Calculated properties

perovskite NiLiH<sub>3</sub> by r2SCAN + SOC (remark: The undoped crystal's own electrons and holes change the coefficient by 10 μV/K or more up to 10²¹ per cm³ at 300 K, up to 10²¹ at 600 K and up to 10²¹ at 900 K, and the second set's often at heavier doping and lower temperature too. Those values, of which some even have their sign reversed, hang on the overlap, and on giving electrons and holes the same relaxation time. r2SCAN can close a real gap. HSE06 gives these bands no gap) → intrinsic carrier concentration at 300 K 1.1e+22 cm⁻³, intrinsic carrier concentration at 600 K 1.1e+22 cm⁻³, intrinsic carrier concentration at 900 K 1.1e+22 cm⁻³